First-principles data

r²SCAN gives Ag₂Au₆BiSb in C2 a formation energy per atom of 0.06 eV atom⁻¹. HSE predicts that MnO in P63mc has a net magnetization of 2.50 Bohr magnetons per atom. GGA-PBEsol predicts that MgZrTe₂ in P6₃/mmc has an elastic tensor component C33 of 117.8 GPa, an elastic tensor component C44 of 50.68 GPa, a Poisson's ratio (Voigt–Reuss–Hill average) of 0.280, a polycrystalline longitudinal sound velocity of 4.339 km/s, a S-wave velocity of the polycrystalline material of 2.401 km/s and a Debye temperature from elastic constants of 273.5 K. GGA-PBEsol gives Fe₅Co₂Pd in I4̄m2 a length of lattice vector a of 3.995 Å, a lattice constant c of 11.73 Å, a calculated density of 8.931 g cm⁻³, a mean nearest-neighbour distance of 2.446 Å, a shortest center-to-vertex distance in the Pd coordination polyhedron of 2.515 Å and a distance from Pd to its farthest first-shell neighbor of 2.939 Å.